Simulation summary

DFT-LDA gives YFeB2O6 [R-3] (remark: not the ground state; doubtful: it includes the strain energy of another functional's geometry) a formation energy of -2.71 eV/atom.